First-principles data

At the r2SCAN meta-GGA level, a Ga atom (with a share of the trapped electrons; neighbours O at 1.86, 1.87 and 1.95 Å; nearest metal Zn at 2.64 Å; 1.52 Å from the defect) at an O vacancy (charge 0; the missing O was bonded to 1 In, 2 Ga and 1 Zn; nearest metals Ga at 1.5 Å, Zn at 1.7 Å, Ga at 2.4 Å, In at 2.5 Å and In at 3.5 Å) in melt-quenched amorphous InGaZnO4 (quench rate 270 K/ps) (remark: not checked against measurements; a learned potential made the glass; with the core hole its sign may differ) shows an initial-state Ga 1s core-level shift (CLS) from the mean Ga binding energy in the defect-free film of -0.10 eV and an initial-state Ga 1s core-level binding energy shift relative to the same atom in the defect-free structure of -0.22 eV.